Calculated properties

Compound	Space group	Case	Theory	Result	expt.
NaSrBr3	R3c	-	DFT-r2SCAN	shear modulus of elasticity 8 GPa; tensile modulus 20 GPa	-
trigonal GaAsHBr	P3m1, No. 156	-	r2SCAN+rVV10	formation energy -0.42 eV per atom	-
monoclinic lanthanum titanium vanadium oxide (La2TiVO6)	P2_1/c, No. 14	-	r2SCAN+U	bulk modulus B 165 GPa	-
monoclinic barium calcium palladium oxide (BaCa6Pd3O12)	C2, No. 5	-	DFT-r2SCAN	mean atomic volume 13.2 A^3/atom	-
LiAsO3	R3c	carriers: electrons	a thermal average over PBEsol's bands (fitted to HSE06's)	electron conductivity effective mass (HSE06) 0.619 mₑ	-
tetragonal cesium thallium indium oxide (CsTlIn2O4)	I-4, No. 82	-	r2SCAN+rVV10	formation energy -1.49 eV per atom	-
HfTiO4	P21/c	-	DFT-r2SCAN	shear modulus of elasticity 98 GPa; tensile modulus 253 GPa	-
monoclinic Pd-Au compound Pd4Au5	C2/m, No. 12	-	DFT-r2SCAN	mean atomic volume 16.3 A^3/atom	-
SnP	I4mm	-	DFT-PBEsol	theoretical density 5.74 g/cm^3; energy above the convex hull of competing phases 12 meV/atom; density of states at the Fermi level 0.25 per eV per atom	density = 5.68 g/cm³ (GeP type, tetragonal, high-pressure phase quenched to ambient, powder X-ray diffraction)
rhombohedral vanadium molybdenum oxide (V3MoO6)	R3, No. 146	-	r2SCAN+U	mean atomic volume 10.6 A^3/atom	-
KC8	Fddd	-	DFT-r2SCAN	magnetization M 0.00 μB/atom	-
cubic K2TaSbO6	Fm-3m, No. 225	temperature: 300	DFT-HSE06	maximum directional lattice thermal conductivity κ_lat at T = 300 K (BTE with HSE06 force constants) 18.68 W/m-K; isotopically pure mean κ_L at 300 K (HSE06, BTE) 18.87 W/m-K; fraction of the scattering of heat-carrying phonons arising from four-phonon (4ph) processes in an HSE06 Boltzmann transport calculation at 300 K 8.0 %; phonon mean-free-path at a normalised accumulated thermal conductivity of 0.5 at 300 K (Peierls–Boltzmann equation, HSE06) 40.0 nm; 300 K lattice thermal conductivity (LTC) along a from the Peierls–Boltzmann equation using HSE06 18.68 W/m-K; bb component of the lattice thermal conductivity tensor at 300 K (BTE with HSE06 force constants) 18.68 W/m-K	-